First-principles data

When Hf2Te (P4/nmm, tetragonal) is calculated with r2SCAN+rVV10, the average volume per atom is 24.4 A^3/atom.

When gamma-GaSe (R3m) is calculated with vdW-DF-cx, the net spin moment is 0.00 μB/atom.

We ran r2SCAN meta-GGA on Ta5ReSi2 (P-4m2, tetragonal) and found that its bulk elastic modulus is 234 GPa.

We ran HSE06 hybrid DFT on LaY2In3O9 (P63cm, hexagonal) and found that its net spin moment is 0.00 μB/atom.

We ran r2SCAN meta-GGA on a (100)-oriented surface of Ag3Sn5P6 (I-42m, tetragonal) and found that its surface formation energy is 0.71 J/m2.

We ran r2SCAN meta-GGA on Ba3V6O17(O2) (P1, triclinic) and found that its ΔHf is -2.70 eV/atom.

We ran r2SCAN+rVV10 on Mg4In5 (Cmmm, orthorhombic) and found that its mass density is 5.43 g cm⁻³, its energy above the convex hull of competing phases is -1 meV per atom, its cohesive energy is 2.41 eV/atom and its DOS at EF is 0.36 per eV per atom.

When Ra2CaH2O2 (I4/mmm) is calculated with HSE06 hybrid DFT, the average volume per atom is 20.6 A^3/atom.

When Pt2PbTe (R3m, rhombohedral) is calculated with r2SCAN meta-GGA, the ΔHf is -0.23 eV/atom.

We ran HSE06 hybrid DFT on Zn8SbO9F3 (Imm2, orthorhombic) and found that its calculated lowest direct bandgap is 2.25 eV, its mass density is 5.84 g cm⁻³ and its energy above the convex hull of competing phases is 48 meV per atom.

We ran r2SCAN meta-GGA on Sc2Hf5NbN8 (I4/mmm, tetragonal) and found that its average volume per atom is 11.4 A^3/atom.

We ran r2SCAN+rVV10 on Pd2Te3S (P21) and found that its net spin moment is 0.00 μB/atom.